Simulation summary

DFT (LDA) gives Mo3ReS8 in Imm2 (+1.5% biaxial strain in the (010) plane) a density of states within about 0.4 eV of the Fermi level of 0.260 states/eV per atom.

MACE-MPA-0 (machine-learned potential) predicts that GaYO$_3$ in R3c has an energy of formation of -2.8 eV per atom.

PET-OMAD-S (machine-learned potential) predicts that Mo$_4$VSi$_{10}$ in I4/mmm (ε_[001] = +0.8%, uniaxial) has a volume of 13 Å³ per atom.

DFT-r2SCAN predicts that Ti$_2$ZrHfBa$_4$O$_{12}$ in Amm2 (remark: doubtful) has a hole mass (harmonic mean over directions) of 1.357 m_e.

SevenNet-0 (machine-learned potential) predicts that Nb$_2$Ti$_3$N$_5$ in R$\bar{3}$m has a bulk modulus of 269 GPa.

DFT-PBE gives CrMoN2 in Pmm2 a lattice constant a of 2.731 Å, a lattice constant b of 2.794 Å, a lattice constant c of 4.811 Å, a density of 7.961 g/cm³, a mean distance to the nearest neighbour of 2.097 Å and a shortest distance from Cr to its first shell of neighbours of 2.086 Å.

Measurements on TiN (Fm-3m) find a C44 of 163 GPa (cubic), a Poisson's ratio of 0.25, a longitudinal speed of sound of 9.4 km/s (Brillouin scattering), a transverse speed of sound of 5.72 km/s (Brillouin scattering) and a Debye temperature of 650 K. AM05 gives osbornite (titanium nitride) an elastic constant C44 of 170.3 GPa, a Poisson's ratio (Hill average) of 0.226, a longitudinal speed of sound in a polycrystal of 10.13 km/s, a transverse speed of sound in a polycrystal of 6.025 km/s and an elastic Debye temperature of 945.3 K.

In the lab, unstrained Cs2PtCl6 (cubic I1_1, Fm-3m) shows a refractive index of 1.757 (at 589 nm). DFT-r2SCAN predicts that Cs2PtCl6 in Fm-3m (+1.5% uniaxial strain along [001]) has a lowest optical phonon at the zone centre (negative if imaginary) of 49.75 cm⁻¹, a mean electronic relative permittivity of 2.979, a long-wavelength refractive index (mean over directions) of 1.726 and a birefringence (extraordinary less ordinary index) of 0.000.

MACE-MPA-0 (machine-learned potential) predicts that Al$_4$CaMgO$_8$ in F$\bar{4}$3m has an energy of formation of -3.1 eV per atom.

SevenNet-l3i5 (machine-learned potential) predicts that LiAgCl2 in R-3m (+0.8% uniaxial strain along [1-100]) has a lowest optical phonon at the zone centre (negative if imaginary) of 63.93 cm⁻¹.

PBE+D3(BJ) predicts that ZnSnO2 in Imma has an energy of formation of -1.2 eV per atom.

DFT-PBEsol predicts that InScYN$_3$ in Imm2 has an energy relative to the C2/m order with 57% unlike pairs of -0.623 meV/atom.

DFT-PBE predicts that GaScCu$_2$O$_4$ in P$\bar{3}$m1 has a lowest optical phonon at the zone centre (negative if imaginary) of 51.82 cm⁻¹, a mean electronic relative permittivity of 5.904 and a long-wavelength refractive index (mean over directions) of 2.430.

PBE+D3(BJ) gives VMo$_2$WTeO$_7$ in Cm a mean distance from the Te site to its 3 nearest neighbours of 2.784 Å.

DFT-r2SCAN predicts that Al$_6$Cu$_3$IrRu$_4$ in Amm2 has a density of states within about 0.4 eV of the Fermi level of 0.450 states/eV per atom.

MACE-MPA-0 (machine-learned potential) gives TaZrHfO$_6$ in P3m1 a volume of 11 Å³ per atom.